Computed values

We ran SCAN+rVV10 on GaAlB2Sb4 in Cm (remark: doubtful: it includes the strain energy of another functional's geometry) and found that its formation energy per atom is 0.23 eV per atom.